Calculations on the (100) surface of CrAl4 (space group I4/m) (9.7 Å film) with r2SCAN yield a total magnetic moment per atom of 0.64 Bohr magnetons per atom. With PBEsol, we obtain for H(O) (3-fold site) in YSeO3F (space group P21/c) (1 out of 12) a total spin moment per cell of 1 μ_B. With PET-MAD-S 1.6 (machine-learned potential), we obtain for neutral Cu(Au) (site 1 of 7) in Au13Cu3 (space group Amm2) (32-atom supercell, Au-rich conditions) a formation energy E_f of -0.13 eV. With r2SCAN+rVV10, we obtain for Zn(Fe) in Cs4Fe2O5 (space group C2/c) (1 out of 8) (remark: not the ground state) a total spin moment per cell of 34 μ_B and a maximum local spin moment of 3.729 μ_B. Calculations on In(Si) in Na4MgSi2Se6 (space group C2) (1 out of 4) with HLE16 yield a total spin moment per cell of 0.997 μ_B and a maximum local spin moment of 0.128 μ_B. With r2SCAN, we obtain for Si substituting for C (next to 6 Sc) in YScCSe (space group P-3m1) (1 in 8) a density of states N(E) averaged over approximately EF ± 0.4 eV of 0.088 states/eV per atom. Calculations on the (010) surface of CoCu2Al (space group C2/m) (4.0 Å film) with r2SCAN+rVV10 (remark: doubtful) yield a density of states N(E) averaged over approximately EF ± 0.2 eV of 0.390 states/eV per atom. Calculations on Ba2Cu4Zn5 (space group C2/m) with BLYP yield a calculated band-gap energy of 0.00 eV. Calculations on neutral Zn(Ba) in cubic double perovskite barium zinc tungstate (30 atoms per supercell, pure elements as reference) with r2SCAN yield a formation energy E_f of 5.82 eV. Calculations on ScHfCoZn (space group P4mm) with r2SCAN+rVV10 yield a total magnetic moment per atom of 0.18 Bohr magnetons per atom. With SevenNet-0 (machine-learned potential), we obtain for RuNi3Pt2 (space group Amm2) a mean atomic volume of 13.2 Å3/atom. With HSE06, we obtain for the (010) surface of KAsF6 (space group C2/m) (11.5 Å film) a surface formation energy of 0.06 J/m^2. With PBEsol, we obtain for Cr2TaNbF12 (space group I4/mmm) a maximum local spin moment of 3.183 μ_B. Calculations on Co(Cu) in BeCu2SiS4 (space group I-42m) (1 out of 10) with HSE06 yield a calculated largest spacing between adjacent energy levels near the Fermi level of 2.016 eV, a calculated occupied-unoccupied gap of 2.016 eV, a total spin moment per cell of 2 μ_B and a maximum local spin moment of 1.837 μ_B. With PBEsol+DMFT, we obtain for RuCoPbO6 (space group P312) a maximum dynamically screened moment of a d shell in the paramagnetic state of 1.158 μ_B and a largest instantaneous d-shell magnetic moment of 1.977 μ_B. Calculations on Sn3SiSeO7 (space group C2) with HSE06 yield a directionally averaged hole effective mass (harmonic mean) of 1.486 m_e. Calculations on Cd(Mg) in Mg2YPd5 (space group I4/mmm) (1 out of 8) with optB88-vdW yield a density of states N(E) averaged over approximately EF ± 0.4 eV of 0.341 states/eV per atom. With HSE06+D3, we obtain for a sheet of Al2Si2P3Br3 (space group P31m) (1 layer) a calculated band-gap energy of 3.32 eV. Calculations on the (001) protactinium tetrachloride surface (space group I41/amd) (11.2 Å thick) with TASK yield a total magnetic moment per atom of 0.20 Bohr magnetons per atom. With PBEsol, we obtain for Mo(Nb) in niobium diarsenide (space group C2/m) (1 out of 16) (remark: doubtful) a ΔE_sub of 0.90 eV. With rev-vdW-DF2, we obtain for Cu(Mo) in zirconium molybdate (space group P-3m1) (Cu doping level: 16.7%) (remark: doubtful: it relaxed to a cell whose proportions differ from the given one's by over 8%) a total spin moment per cell of 1 μ_B and a maximum local spin moment of 0.338 μ_B. With vdW-DF2, we obtain for Hg substituting for In in InSb3SeTe5 (space group R3m) (1 in 4) a density of states N(E) averaged over approximately EF ± 0.4 eV of 0.259 states/eV per atom. With HSE06, we obtain for the (100) Hf5CN4 surface (space group C2/m) (9.2 Å thick) a density of states N(E) averaged over approximately EF ± 0.2 eV of 0.220 states/eV per atom. With HSE06, we obtain for the (11-20) surface of Pt2Sn3 (space group R-3c) (10.2 Å film) (remark: doubtful: it includes the strain energy of another functional's geometry) a surface formation energy of 1.00 J/m^2.